Calculated properties

We ran GGA-PBEsol on B migration along the hcp Ru (11-21)[1-100] symmetric tilt GB (remark: the same calculation in r2SCAN missed its lab check) and found that its solute segregation energy from the preferred site in bulk ruthenium (negative for binding) is -0.35 eV.
When tungsten diffusion along the CSL heterointerface of Ru(0001) and Ti-terminated TiN(111) (16:13 surface unit cells, twist angle 13.9°, in-plane strain in TiN of 0.3% and 0.3%) is calculated with r²SCAN (remark: this method missed its lab check; an idealized interface), the solute segregation energy from the preferred site in bulk ruthenium (negative for binding) is -0.11 eV.